LAK on r²SCAN geometries gives an O atom (bonded to 1 In, 1 Ga and 2 Zn; 2.98 Å from the defect) at an O vacancy holding two H (charge +2; as one H on metal and a hydroxyl; the missing O was bonded to 2 Ga and 1 Zn; nearest metals Ga at 1.8 Å, Zn at 1.9 Å, Ga at 2.4 Å, In at 2.8 Å and Zn at 3.6 Å) in non-crystalline InGaZnO₄ formed by cooling at 270 kelvin per picosecond (remark: such values missed their lab check; a learned potential made the glass; includes a lasting rearrangement of the glass) a ¹⁷O C_Q of -3.29 MHz.